{"compound": "orthorhombic TaNbWSi6 (100)", "space_group": "Fmm2", "system": "9.2 Å thick film", "method": "HSE06", "remark": "doubtful: it includes the strain energy of another functional's geometry", "surface energy [J/m²]": 2.31}
{"compound": "monoclinic CO2", "space_group": "C2", "method": "SevenNet-0 (machine-learned potential)", "energy of formation [eV per atom]": -0.89}